First-principles data

The reaction O-AlMe2* + H → O-AlMe(CH2)* + H2 (hydrogen abstraction by a radical; following O-H* + AlMe3 → O-AlMe2* + CH4; the grafted Al is bonded to one O and one OH of the surface) on α-cristobalite SiO2(101) with 4.9 Q3 silanols (single Si-OH) per nm² (1.63 nm² cell) was studied in ωB97M-V//r²SCAN+rVV10 (remark: not checked against measurements), where its E_ads before reaction (negative = bound) equals 0.07 eV, its reaction energy from separated reactants to separated products equals -0.11 eV, its energy change from separated reactants to products still adsorbed on the surface equals -0.20 eV and its desorption energy of the gaseous product equals 0.08 eV.

The etch step Cl2(g) → Cl (on a further Si) + Cl (on the site's own Si and its neighbour Si), with the surface's Si-Si (the named bond) parted (the first reaction of Cl2 near the Si-Si dimer bond of (*Si)2(*SiH)SiCl) on Si(100)-(2×1), with one H on each dimer atom (1.18 nm² cell) was studied in r²SCAN+rVV10 (remark: not checked against measurements), where its E_ads before reaction (negative = bound) equals -0.26 eV and its product energy with respect to the separated reactants equals -1.66 eV.

The reaction N-H* + SiH(NMe2)3 → N-SiH(NMe2)2* + HNMe2 (first ligand exchange) on beta-Si3N4 (0001) surface, 6.0 NH2/nm² + 6.0 NH/nm² (1.50 nm² cell) was studied in r²SCAN+rVV10 (remark: not checked against measurements), where its E_ads before reaction (negative = bound) equals -0.62 eV, its reaction energy from separated reactants to separated products equals -0.49 eV, its energy change from separated reactants to products still adsorbed on the surface equals -0.86 eV and its desorption energy of the gaseous product equals 0.37 eV.

Within HSE06-D3(BJ)//r²SCAN+rVV10, the reaction Si-H* + HfCl4 → Si-HfCl3* + HCl (ligand exchange on a hydrogen-ended surface) on Si0.5Ge0.5(100)-(2×1), with one H on each dimer atom (1.22 nm² cell) (remark: not checked against measurements; one random arrangement of the alloy) is found to have an E_ads before reaction (negative = bound) of -0.69 eV, a reaction energy from separated reactants to separated products of 1.09 eV, an energy change from separated reactants to products still adsorbed on the surface of 0.68 eV and a desorption energy of the gaseous product of 0.41 eV.